Q: What does HSE06 ΔSCF on r²SCAN+rVV10 geometries give for a Ga atom (in C2H5Ga; bonded to C, and to 2 O of the surface) of the adsorbed product of the step O-H* + O-GaEt2* → (O)2GaEt* + C2H6 (earlier: GaEt3 binds at O-H and loses Et as C2H6) on a-SiO₂ (4.1 OH/nm²) (0.69 nm⁻² coverage) (remark: not checked against measurements; one small patch, and a learned potential made the glass; the surface is metastable, as it has a lower form; the product may have lower forms)?
A: The core-level Ga 2p3/2 binding-energy shift (relative to Ga bonded to 3 C in gaseous GaEt3) is 1.64 eV.

Q: What does HSE06 ΔSCF on r²SCAN+rVV10 geometries give for a surface Ga atom (bonded to 4 O, and to N of the adsorbate; 2.0 Å below the adsorbate-free surface's top heavy atom) beside intact adsorbed Hf(NMe2)4 on bare non-crystalline InGaZnO₄ (0.86 nm⁻² coverage) (remark: its lab check passed, but had no case like this; one small patch, and a learned potential made the glass; partly dissociated, with a bond stretched by over 18%)?
A: The Ga 2p3/2 relative binding energy (substrate line set to zero) is 0.07 eV.

Task: estimate the r²SCAN ΔSCF on r²SCAN+rVV10 geometries result for a surface Ga atom (bonded to 3 As, and to N of the adsorbate; 0.1 Å below the adsorbate-free surface's top heavy atom) beside the adsorbed product of the step SiMe3(NMe2) → SiMe3* + NMe2* on bare GaAs(110) surface (0.74 nm⁻² coverage) (remark: its lab check passed, but had no case like this; the product may have lower forms).
Answer: Ga 2p3/2 relative binding energy (substrate line set to zero) -0.33 eV, initial-state contribution to the Ga 2p3/2 core-level shift relative to the substrate peak -0.68 eV and core-hole screening contribution to the Ga 2p3/2 BE shift relative to the substrate signal 0.35 eV

Q: What does r²SCAN ΔSCF on r²SCAN+rVV10 geometries give for a surface Ga atom (bonded to 3 N, and to O of the adsorbate; 0.1 Å above the adsorbate-free surface's top heavy atom) beside reacted MeOH (split into CH3O (on Ga) and H (on N)) on bare GaN(101̄0) surface (1.01 nm⁻² coverage) (remark: its lab check passed, but had no case like this; other products may be lower)?
A: The Ga 2p3/2 relative binding energy (substrate line set to zero) is 0.13 eV, the initial-state contribution to the Ga 2p3/2 core-level shift relative to the substrate peak is -0.27 eV and the core-hole screening contribution to the Ga 2p3/2 BE shift relative to the substrate signal is 0.40 eV.

Task: estimate the r²SCAN ΔSCF on r²SCAN+rVV10 geometries result for a surface Ga atom (bonded to 3 O, and to Cl of the adsorbate; 0.1 Å above the adsorbate-free surface's top heavy atom) beside the adsorbed product of the step MoO2Cl2 → MoO2Cl* + Cl* on bare (010)-oriented β-Ga₂O₃ surface (0.73 nm⁻² coverage) (remark: its lab check passed, but had no case like this; the surface is metastable, as it has a lower form; the product may have lower forms).
Answer: Ga 2p3/2 relative binding energy (substrate line set to zero) 0.11 eV, initial-state contribution to the Ga 2p3/2 core-level shift relative to the substrate peak 0.19 eV and core-hole screening contribution to the Ga 2p3/2 BE shift relative to the substrate signal -0.08 eV

Task: estimate the RPBE ΔSCF on r²SCAN+rVV10 geometries result for a Ga atom (in C2H6Ga; bonded to 2 C, and to 2 Al of the surface) of reacted GaMe3 (split into C2H6Ga (on Al) and CH3 (on Al)) on clean Al(111) (0.91 nm⁻² coverage) (remark: not checked against measurements; other products may be lower).
Answer: core-level Ga 2p3/2 binding-energy shift (relative to Ga bonded to 3 C in gaseous GaMe3, after adding the adsorbate-free surface's work function) -2.86 eV

Q: What does HSE06 ΔSCF on r²SCAN+rVV10 geometries give for a Ga atom (bonded to 3 C, and to N of the surface) of intact adsorbed GaEt3 on a-Si₃N₄ with 4.3 NH₂/nm² and 4.3 NH/nm² (0.86 nm⁻² coverage) (remark: not checked against measurements; one small patch, and a learned potential made the glass; the surface is metastable, as it has a lower form)?
A: The core-level Ga 2p3/2 binding-energy shift (relative to Ga bonded to 3 C in gaseous GaEt3) is -2.73 eV.

Task: estimate the PBEsol ΔSCF on r²SCAN+rVV10 geometries result for a Ga atom (bonded to Cl, and to O of the surface) of intact adsorbed GaCl on hydroxylated α-Al₂O₃(0001) slab carrying 15.3 bridging OH groups per square nanometer of surface (0.73 nm⁻² coverage) (remark: not checked against measurements; partly dissociated, with a bond stretched by over 18%).
Answer: ΔBE(Ga 2p3/2) vs. Ga bonded to Cl in GaCl(g) -3.78 eV